Calculated properties

Q: What does r2SCAN+rVV10//rev-vdW-DF2 give for adsorbed CH2NH2 on Al-terminated Al3Ta(110) (remark: the same calculation in rev-vdW-DF2 missed its lab check)?
A: The formation energy (against CH4(g), NH3(g) and H2(g)) is 0.40 eV.

Q: What does r²SCAN give for Cl_Si in titanium disilicide in Cmcm (Si 4c site with nearest-neighbor Si at 2.38 Å) (remark: not checked against measurements)?
A: The formation energy relative to that of Cl's most stable site (extreme Ti-rich limit, where a native defect costs no energy) is 0.00 eV, the formation energy relative to that of Cl's most stable site (extreme Si-rich limit, where a native defect costs no energy) is 0.00 eV and the formation energy relative to that of Cl's most stable site (chemical potentials midway between their two extremes) is 0.00 eV.

Q: What does scalar-relativistic LDA give for an isolated pair of neutral Al and W atoms (lowest electronic state found, relative to the separate atoms) (remark: not checked against measurements)?
A: The interaction energy (0.25 Å apart) is 9055.3 eV, the interaction energy (0.3 Å apart) is 5746.2 eV, the interaction energy (0.35 Å apart) is 3835.8 eV, the interaction energy (0.4 Å apart) is 2666.6 eV, the interaction energy (0.45 Å apart) is 1902.5 eV and the interaction energy (0.5 Å apart) is 1376.6 eV.

Task: estimate the optB88-vdW//rev-vdW-DF2 result for adsorbed MoCl5 on Si-terminated Mo3Si(110) (remark: the same calculation in rev-vdW-DF2 missed its lab check on binding energies).
Answer: harmonic free energy of adsorption at 10 Pa (200 °C) -2.17 eV, harmonic free energy of adsorption at 10 Pa (300 °C) -1.87 eV and harmonic free energy of adsorption at 10 Pa (400 °C) -1.58 eV

Q: What does LDA give for the anatase polymorph of TiO2 with substitution of 1 Ti by Be and 2 O by F in every 8 formula units (space group P1, fully optimized lattice, most stable atomic arrangement found, axes referred to ideal anatase with a ≤ b) (remark: not checked against measurements)?
A: The lattice constant a is 3.706 Å, the lattice constant b is 3.781 Å, the lattice constant c is 9.395 Å, the volume per formula unit is 32.91 Å³ and the largest deviation of a cell angle from 90° is 0.6 degrees.

Task: estimate the r2SCAN with HSE06 band edges result for O_i in CuAu-I Ga0.5Al0.5As (chemically ordered alloy) (remark: a further charge may be stable; a lower state may be missing).
Answer: highest stable charge 0.00 e and lowest stable charge -2 e

Task: estimate the ωB97M-V//ωB97X-D3(BJ) result for gaseous As(SiH3)2⁺ (rearranged, cation of: bis(silyl)arsenic).
Answer: ground-state spin multiplicity 1

Q: What does ωB97M-V//ωB97X-D3(BJ) give for the gas-phase dissociative ionization e⁻ + AsH2Ph → AsHPh + H⁺ + 2 e⁻ (remark: not checked against measurements)?
A: The thermochemical threshold energy at 0 K is 16.39 eV.

Task: estimate the CCSD(T)//PBE0-D3(BJ) result for the gas-phase reaction Si(CH3)3(OH) → Si(CH3)2(O) + CH4 (remark: the same calculation in ωB97M-V missed its lab check on main-group barriers).
Answer: activation enthalpy at 298 K (one step) 265.7 kJ/mol

Task: estimate the transition-state theory on rev-vdW-DF2//r2SCAN+rVV10 result for methoxo(methyl)bis(methylcyclopentadienyl)hafnium adsorbed on a full inhibitor layer of butanethiol (bound by BuSH → C4H9* + S* + ½ H2; 2.7 per nm²), less one molecule per cell, on W(110) (clean surface) (surface cell area 1.48 nm²) (remark: not checked against measurements; with estimated vibrations).
Answer: Arrhenius activation energy of molecular desorption (250 °C) 0.85 eV, log10 of the rate constant of molecular desorption in s⁻¹ (150 °C) 8.6, log10 of the rate constant of molecular desorption in s⁻¹ (250 °C) 10.6 and log10 of the rate constant of molecular desorption in s⁻¹ (350 °C) 11.9

Q: What does harmonic transition-state theory on optB88-vdW//rev-vdW-DF2 give for Si2Cl6(ads) → SiCl2SiCl3(ads) + Cl(ads) on MoSi2(112) (tetragonal, Si termination, O precoverage 9.7 nm⁻²) (supercell area of 1.24 nm²) (remark: the same calculation in rev-vdW-DF2 missed its lab check on clean surfaces' barriers; the layer has a lower arrangement that the search missed; the surface itself rearranges; counts from the reactant's rearranged layer; the search may have missed a lower arrangement of the layer; may include a further rebuilding of the surface; the barrier may be too low, as DFT didn't follow the whole path)?
A: The log10 of the reaction probability per collision from the gas (300 °C, if the layer doesn't block it) is -5.2.

Q: What does r²SCAN give for the asymmetric 54.0° grain boundary (-2 -11 8)/(-4 -1 2) (Σ63) in fcc Rh?
A: The radius of the largest interstitial hole, to the nearest nucleus is 2.08 Å.

Q: What does r2SCAN on HSE06 geometries give for Ge on Si's site next to Ge on Si's site in alpha-quartz SiO2 in P3221 (charge -1, spin 1/2, about C1 symmetry, nucleus: O with 1 Si at 1.59 Å and 1 Ge at 1.79 Å, 1.79 Å from the atom with the most spin) (remark: this charge is never the stable one; in a test radical the isotropic part was over 25% off the all-electron value)?
A: The isotropic ¹⁷O hyperfine coupling a is -32.7 MHz and the axial ¹⁷O hyperfine coupling b (A∥ = a + 2b) is -4.17 MHz.

Q: What does r2SCAN ΔSCF on r2SCAN+rVV10 geometries give for a C atom (bonded to 2 H, C and S) of intact adsorbed EtSH on (110) surface of molybdenum with a 2×1 superstructure of oxygen in threefold hollows at half-monolayer coverage (adsorbed at a surface density of 0.89 × 10¹⁴ per cm²) (remark: not checked against measurements; at best metastable, as a reacted form is lower)?
A: The core-level C 1s binding-energy shift (relative to C bonded to 2 H, C and S in gaseous EtSH, after adding the adsorbate-free surface's work function) is -1.00 eV, the initial-state part of the C 1s shift (relative to C bonded to 2 H, C and S in gaseous EtSH, after adding the adsorbate-free surface's work function) is 1.63 eV and the final-state (screening) part of the C 1s shift (relative to C bonded to 2 H, C and S in gaseous EtSH, after adding the adsorbate-free surface's work function) is -2.63 eV.

Task: estimate the r2SCAN+rVV10//rev-vdW-DF2 result for IrF5/IrAl(110) with mixed Al/Ir termination (remark: the same calculation in rev-vdW-DF2 missed its lab check; some starts fell apart, so it may be short-lived).
Answer: adsorption energy (negative if bound) -6.24 eV and formation energy (against Ir(s), HF(g) and H2(g)) 0.09 eV

Task: estimate the transition-state theory on HSE06-D3(BJ)//r2SCAN+rVV10 result for the reaction O-H* + MoF6 → O-MoF5* + HF on native oxide of molybdenum, modeled as amorphous MoO3 with 4.1 OH per nm² (1.46 nm² slab cell, gas phase at 10 Pa) (remark: r2SCAN+rVV10 missed its lab check on sticking probabilities; a higher saddle may lie on the way; an unconfirmed saddle; an upper limit; from a constrained structure, not a true saddle; one patch of a glass that a learned potential made).
Answer: log10 of the net rate per site in s⁻¹, ignoring competing reactions (150 °C) -9.4, log10 of the net rate per site in s⁻¹, ignoring competing reactions (250 °C) -7.6, log10 of the net rate per site in s⁻¹, ignoring competing reactions (350 °C) -6.4 and log10 of the net rate per site in s⁻¹, ignoring competing reactions (450 °C) -5.5

Q: What does r2SCAN with semicore states give for an O atom (bonded to 2 Ga and 2 Zn at 1.91 to 2.04 Å) in amorphous In-Ga-Zn oxide (In:Ga:Zn = 4:2:3) (defect-free, quenched sample 5) (remark: such values missed their lab check; a learned potential made the glass)?
A: The quadrupole coupling C_Q of ¹⁷O is -2.31 MHz.

Task: estimate the rev-vdW-DF2 result for N(CH3)2-covered Al/Sc-terminated Al3Sc(111) (supercell area of 1.16 nm²) (remark: the surface itself rearranges; at best metastable in rev-vdW-DF2; may be far too high, as forms that rebuild the surface were set aside).
Answer: work function (6.9 per nm²) 3.06 eV and mean Bader charge per adsorbate (6.9 per nm²) -0.73 e

Task: estimate the r2SCAN molecular dynamics result for one impact of a neutral 15 eV Ar atom on F-Si(100)(2×1) with one Si-F bond on each dimer atom (incident along the normal, aimed at a point 0.1 Å from the highest atom, which is F, on a line that passes 0.11 Å from F 1.5 Å above the top and 0.60 Å from Si at the top, slab at 0 K, depths below the host's highest atom, negative above it) (remark: the total energy wasn't well conserved; one trajectory, not a mean).
Answer: kinetic energy of the projectile (at 1.3 fs) 15.01 eV, kinetic energy of the projectile (at 8.9 fs) 14.87 eV, kinetic energy of the projectile (at 16.7 fs) 13.04 eV, kinetic energy of the projectile (at 23.9 fs) 6.12 eV, kinetic energy of the projectile (at 28.5 fs) 2.20 eV and kinetic energy of the projectile (at 70 fs) 0.14 eV

Q: What does ωB97X-D3(BJ) give for gaseous MoO2S⁻ (doublet, anion of: dioxosulfidomolybdenum)?
A: The Hirshfeld charge on the Mo atom is 0.55 e, the Hirshfeld charge on each O atom is -0.49 e, the Hirshfeld charge on the S atom is -0.57 e, the Hirshfeld spin population on the Mo atom is 1.00, the Hirshfeld spin population on each O atom is 0.02 and the Hirshfeld spin population on the S atom is -0.03.

Task: estimate the HISS result for a dangling bond of As3≡Ga• type near the GaAs(110)/HfO2 interface (depth 0.9 Å in GaAs, interface 2 = lower (110) GaAs face meeting HfO2) (remark: one site in one model; shallow levels aren't counted).
Answer: stable charge with the Fermi level at the VBM of GaAs 1 e and stable charge with the Fermi level at the CBM of GaAs -1 e

Q: What does BEEF-vdW on rev-vdW-DF2 geometries give for an ordered monolayer of the alkyne C12H5F17 (Ge-H* + R-C≡CH → Ge-CH=CHR*, R = 1H,1H,2H,2H-perfluorodecyl) on H:Ge(100)-(2×1) with one Ge–H bond per dimer atom (molecules packed at 3.13 per nm², 2 to a cell) (remark: this kind of calculation missed its lab check; such changes were mostly too negative)?
A: The change in work function on coating (the step in the vacuum level, with no band bending) is 0.86 eV.

Task: estimate the HSE06 result for a Si dangling bond (backed by three Si, a centre of the Pb family) near the interface of SiO2 on Si(110) (model 2) (1.2 Å into the Si from interface 1) (remark: one site in one model; this method failed its lab check).
Answer: transition level above valence band of amorphous SiO2 (0/-1) 4.62 eV and transition level below conduction band of amorphous SiO2 (0/-1) 2.85 eV

Q: What does PBEsol give for Cl at the Σ11 (113)[1-10] symmetric tilt grain boundary of fcc Cu (solute coverage of one atom per 0.85 nm²) (remark: only its sign in r2SCAN was checked against measurements)?
A: The Rice-Wang change in the work of separation per solute atom (negative if embrittling) (solute at its most stable site on either fracture surface) is -3.40 eV.

Task: estimate the rev-vdW-DF2 on r2SCAN+rVV10 geometries result for one Ag atom on free-standing pristine monolayer 1T-HfSe2 (remark: not checked against measurements; may not be converged).
Answer: barrier to pass through the sheet from where it lands 2.14 eV

Q: What does ωB97M-V/SMD//B3LYP-D4 with 12 explicit outer waters give for aqueous [In(C2H4N4)(OH)(H2O)4]²⁺ (octahedral, singlet, ligand bound by 1 ring N, protonated at ring N; ligand, in any protonation state: 3-amino-1,2,4-triazole)?
A: The total intrinsic atomic orbital charge on the outer waters is 0.55 e.

Q: What does LAK give for MgNi2Sn in Fm-3m (r2SCAN structure)?
A: The mean Fermi velocity is 6.99 ×10⁵ m/s.

Q: What does PBEsol give for wurtzite ZnO containing 50 at.% magnesium relative to total cations ((0001)-oriented film at +3% epitaxial strain, biaxial, one Zn24Mg24O48 special quasirandom structure, uniform switching through the hexagonal layered (h-BN-type) phase) (remark: the same calculation in r2SCAN+rVV10 missed its lab check; real films switch at far lower fields)?
A: The intrinsic coercive field from the path's steepest slope (forward) is 5.7 MV/cm and the intrinsic coercive field from the path's steepest slope (backward) is 5.7 MV/cm.

Task: estimate the r2SCAN-D4//ωB97X-D3(BJ) result for the ionizing electron–WF3(OH) collision in the gas phase that yields the WF3 cation, a neutral OH fragment and 2 free electrons (remark: not checked against measurements; a ground state's spin is unsure).
Answer: thermochemical threshold energy at 0 K 12.88 eV

Q: What does rev-vdW-DF2 on r2SCAN+rVV10 geometries give for one Cl2 molecule in hydrogenated amorphous carbon (a-C:H) with 36% H (modelled as C96H54) (at one cell's lowest site, centred 2.29 Å from the nearest atom of the undisturbed glass, closest contact Cl to H 2.06 Å) (remark: not checked against measurements; the glass is a bond-switching model; for the intact gas, which may also react with the glass)?
A: The solution energy (from the free gas, negative if bound) is 0.73 eV.

Q: What does PBEsol give for the band of the antisymmetric N-H stretch of weakly hydrogen-bonded NH2 bonded to Hf and Si (one mode per cell) at the reacting site before the step N-HfCl3* + NH3 → N-HfCl2(NH2)* + HCl (earlier: HfCl4 binds at N-H and loses Cl as HCl) on β-Si3N4(0001) with 6.0 NH2 and 6.0 NH per nm² (1.5 nm² cell) (remark: not checked against measurements)?
A: The infrared intensity (per cell, field normal to the surface) is 14 km/mol.

Q: What does transition-state theory on r2SCAN+rVV10 give for one CO2 molecule in hydrogenated amorphous silicon carbonitride (SiCN:H) with 21% H (modelled as Si46N32C26H28) (remark: not checked against measurements; the glass is a bond-switching model; for the intact gas, which may also react with the glass; may be too low, as a cell with no path isn't counted; uncertain by an order of magnitude or more; a real film may be far more permeable; in some cells the gas reacts beyond the saddle)?
A: The log10 of the permeability in mol/(m s Pa) (dilute gas, 25 °C, median over 2 cells) is -37.7, the log10 of the permeability in mol/(m s Pa) (dilute gas, 200 °C, median over 2 cells) is -29.6 and the log10 of the permeability in mol/(m s Pa) (dilute gas, 400 °C, median over 2 cells) is -25.4.